Task: estimate the DFT-r2SCAN result for rhombohedral LaBiFe2O6 in R32 (remark: doubtful: the cell and its end members may not have kept one structure).
Answer: enthalpy of mixing ΔH_mix from the R-3c end members LaFeO3 and BiFeO3 -1.516 meV per atom